Computed values

Q: What does optB88-vdW//rev-vdW-DF2 give for RhCl3(a) → RhCl2(a) + Cl(a) on the Rh(111) surface with a preadsorbed hydrogen density of 11.9 atoms/nm² (cell cross-section 1.01 nm^2) (remark: the same calculation in rev-vdW-DF2 missed its lab check on clean surfaces' barriers; the clean surface's value is doubtful)?
A: The energy of the transition state less that on the clean surface, both relative to the gas is 1.03 eV.

Q: What does r2SCAN+rVV10//rev-vdW-DF2 give for the reaction CH3OH* → CH3* + OH* on Ru(0001) precovered with 1.3 hfac per nm² (1.59 nm² cell, hfac: hexafluoroacetylacetonate) (remark: the same calculation in rev-vdW-DF2 missed its lab check on clean surfaces' barriers; the barrier may be too high, as the path starts above the reactants' lowest state; the clean surface's cell may differ in width)?
A: The energy of the transition state less that on the clean surface, both relative to the gas is -0.06 eV.

Task: estimate the r2SCAN+rVV10//rev-vdW-DF2 result for the reaction Ni(acac)2* → Ni(CH3C(O)CHC(CH2)O)(acac)* + H* on Ni/Si-terminated NiSi(111) precovered with 5.2 Cl per nm² (1.54 nm² cell, acac: acetylacetonate) (remark: the same calculation in rev-vdW-DF2 missed its lab check on clean surfaces' barriers; the layer rearranges into a higher form than its reference, and a lower one may exist; the search may have missed a lower arrangement of the layer; it binds differently on the clean surface).
Answer: energy of the transition state less that on the clean surface, both relative to the gas 2.18 eV

Q: What does rev-vdW-DF2 give for the CH<sub>3</sub>OH* → CH<sub>3</sub>O* + H* reaction on toluene-precovered (1.1 toluene/nm²) Mo(110) (1.75 nm² cell) (remark: this method missed its lab check on clean surfaces' barriers; the clean surface's cell may differ in width)?
A: The energy of the transition state less that on the clean surface, both relative to the gas is 0.08 eV.

Q: What does r2SCAN+rVV10//rev-vdW-DF2 give for the reaction (CH3)3CNH2* → CH3C(CH2)(CH3)NH2* + H* on Ir(111) precovered with 1.9 (EtCp) per nm² (1.61 nm² cell) (remark: the same calculation in rev-vdW-DF2 missed its lab check on clean surfaces' barriers; the clean surface's cell may differ in width)?
A: The energy of the transition state less that on the clean surface, both relative to the gas is 0.59 eV.